[r²SCAN+rVV10] single Pt adatom on Cu(100) with both in-plane lattice constants reduced by 1.5% (remark: this method missed its lab check on metal adatoms): adsorption energy from the free atom (negative if bound) = -5.382 eV
[r²SCAN+rVV10] a single Ga adatom on Ta(110) (remark: this method missed its lab check on metal adatoms): adsorption energy from the free atom (negative if bound) = -3.696 eV
[RPBE] a single Hf adatom on TiN(111), with a full layer of NH in the places of the next N (remark: the same calculation in r2SCAN+rVV10 missed its lab check on metal adatoms; the adatom is metastable, as it's lower once it enters or rearranges the surface; it has partly or wholly broken a bond of the surface; an idealized termination): adsorption energy from the free atom (negative if bound) = -6.661 eV
[HSE06+D3(BJ)//r²SCAN+rVV10] single Cu atom adsorbed on monolayer 1T-PtS2 (remark: the same calculation in r2SCAN+rVV10 missed its lab check on metal adatoms): adsorption energy from the free atom (negative if bound) = -1.781 eV